Computed values

CdKP [P6<sub>3</sub>/mmc, no. 194] was studied in vdW-DF3-opt1 (remark: without LO-TO splitting), where its highest zone-center phonon frequency equals 276 cm-1.

Within WC, AlNb<sub>2</sub>Zr [P4/mmm, no. 123] is found to have a volume of 18.1 Å³/atom.